DFT results

| compound | symmetry | case | functional | remark | highest Γ-point phonon frequency [cm^-1] |
|---|---|---|---|---|---|
| CuInSiS4 | I-4 | +0.5% biaxial strain in the (001) plane | GGA-PBEsol | without LO-TO splitting | 516 |
| RbNa2SbO4 | I-42m | - | GGA-PBEsol | without LO-TO splitting | 695 |
| Ru1 V2 | P-3m1, no. 164 | - | r²SCAN | without LO-TO splitting | 291 |
| In1 Pd7 | Fm-3m, no. 225 | - | PET-MAD-S 1.6 (machine-learned potential) | without LO-TO splitting | 215 |